Calculated properties

## Y2CuSe [#63]
r2SCAN results
magnetic moment per atom: 0.00 μB/atom

## K3AuSn4 [Pmmn]
r2SCAN+rVV10 results
magnetic moment per atom: 0.00 μB/atom

## InSb2Se3 [P-3m1]
r2SCAN+rVV10 results
magnetic moment per atom: 0.00 μB/atom

## HfNi2ZnAl4 [#139]
r2SCAN results
magnetic moment per atom: 0.00 μB/atom

## Bi17W3O34 [#1]
r2SCAN+U+rVV10 results
remark: the magnetic order is undecided
magnetic moment per atom: 0.02 μB/atom

## HoIr3Ge7 [R-3c]
r2SCAN+rVV10 results
remark: 4f moments left out
magnetic moment per atom: 0.00 μB/atom

## PtVO3 [#2]
r2SCAN+U results
magnetic moment per atom: 0.00 μB/atom

## CoGeS [P21/c]
r2SCAN results
magnetic moment per atom: 0.00 μB/atom